At the DFT (r2SCAN) level, Ge-for-W substitution in amorphous Ta40W35Si25 (unweighted average over sites) (remark: a learned potential made the glass) shows a Bader charge of Ge of -0.68 e, a Bader volume of Ge of 16.5 Å³, a magnetic moment of Ge of 0 μB and a distance from Ge to its nearest atom of 2.50 Å.
According to rev-vdW-DF2, the band of the bend of OH bonded to Hf and Si (one mode per cell) at the reacting site after the step O-HfCl3* + HCOOH → O-HfCl2(O2CH)* + HCl (earlier: HfCl4 binds at O-H and loses Cl as HCl) on α-cristobalite SiO2(101) surface with 4.9 single silanol groups per nm² (1.6 nm² supercell) (remark: not checked against measurements; the product may have lower forms) has an infrared intensity (per cell, field normal to the surface) of 100 km/mol.
At the hybrid DFT (HSE06) level, Ca on Ga's site next to P on N's site in wurtzite GaN (P63mc) (net spin 0 μB at charge +1 and 1 μB at charge 0, in a metastable form at charge +1) (remark: it has rearranged away from the named sites; from an extrapolated curve; such values missed their lab check) shows a relaxation energy (charge +1, from the geometry of charge 0) of 1.26 eV.
According to HSE06 ΔSCF on r2SCAN+rVV10 geometries, a C atom (in CH3; bonded to 3 H, and to Zn of the surface; one of 2 alike) of the adsorbed product of the step AlMe2* → AlMe* + Me* (earlier: AlMe3 monomer dissociates at its bond to Me) on clean wz-ZnO(10-10) surface (surface coverage 0.75 nm⁻²) (remark: its lab check passed, but had no case like this; the product may have lower forms) has a core-level C 1s binding energy (from the vacuum level of the adsorbate-free surface, calibrated to one measured line) of 287.61 eV.
According to DD-PBE0 on HSE06 geometries, Ni on Ti's site in anatase TiO2 (I41/amd) (charge -1, spin 1/2, about D2d symmetry, nucleus: Ni with 6 O at 1.85 to 1.99 Å, part of the defect and with the most spin) has a net spin on the atom (in its Voronoi cell) of 0.870 electrons.
At the RPBE level, an ordered substitutional alloy with Os occupying 1/16 of the Cu sites in Cu (Fm-3m) (neutral Im-3m Cu15Os cell, [110] uniaxial tensile loading, all other stresses relaxed to zero) shows a true tensile stress (at 1% tensile strain) of 1.19 GPa, a true tensile stress (at 2.5% tensile strain) of 2.60 GPa, a true tensile stress (at 5% tensile strain) of 4.04 GPa, a true tensile stress (at 6.2% tensile strain) of 4.36 GPa, a true tensile stress (at 7.5% tensile strain) of 4.43 GPa and a true tensile stress (at 8.1% tensile strain) of 4.35 GPa.
According to DFT (r2SCAN), a near-interface Si dangling bond with three Si back-bonds at HfO2/Si(001) (0.6 Å into the Si from interface 1, the upper (001) face of Si against HfO2, total charge 0, reaction: Si-H + H′2 → Si-H′ + HH′) (remark: one path at one site in one model; an end point may not be fully relaxed; more than one step, with one saddle converged; the same calculation in HSE06 missed its lab check) has an energy of the transition state relative to the neutral passivated site alone and H2 in the gas of 2.49 eV.
At the r2SCAN+rVV10 level, W(110), with half a layer of O in threefold hollows (2×1), after adsorbing 3.5 Cl per nm² (1.13 nm² cell) shows a number of broken back bonds in the cell of 0.
At the vdW-DF2 level, HfCp(NMe2)3 adsorbed on bare TiN(111), ending in Ti (associative (non-dissociative) adsorption at 0.68 nm⁻²) (remark: the same calculation in r2SCAN+rVV10 missed its lab check; partly dissociated, with a bond stretched by over 18%; may include a change of the slab's magnetic state; at best metastable, as a reacted form is lower in r2SCAN+rVV10) shows an adsorption energy (negative if bound) of -2.97 eV.
According to hybrid DFT (HSE06), Hf on Al's site next to a vacancy of Al in theta-Al2O3 (C2/m) (charge 0, spin 1, on the Al site with 4 O at a mean 1.77 Å and the Al site with 4 O at a mean 1.77 Å, about Cs symmetry, nucleus: O with 2 Al at 1.79 to 1.89 Å, with the most spin, mean of 2 alike) (remark: the ground state is unsure) has a net p spin on the atom (in its PAW sphere) of 0.677 electrons.
At the DFT (r2SCAN) level, an O atom (bonded to 3 Ga; 3.36 Å from the defect) at interstitial H (charge +1; as a hydroxyl; nearest metals Ga at 2.3 Å, Ga at 2.5 Å, Ga at 2.5 Å, Ga at 2.9 Å and Zn at 3.0 Å) in amorphous In-Ga-Zn-O (In:Ga:Zn = 2:3:1) (remark: not checked against measurements; a learned potential made the glass; includes a lasting rearrangement of the glass; without the cell's charged background, about 0.2 eV higher per unit of positive charge; with the core hole its sign may differ) shows an initial-state O 1s binding-energy shift (relative to its element's mean in the defect-free film) of -0.19 eV and an initial-state O 1s binding-energy shift (relative to the same atom without the defect) of 0.01 eV.
According to rev-vdW-DF2, an ordered monolayer of the carboxylic acid C12H24O2 (R-COOH → RCOO* + ½ H2, R = undecyl) on bare Ir(111) (3.93 molecules per nm², 1 per cell) (remark: this kind of calculation missed its lab check; such changes were mostly too negative) has a change in work function on coating of -1.89 eV.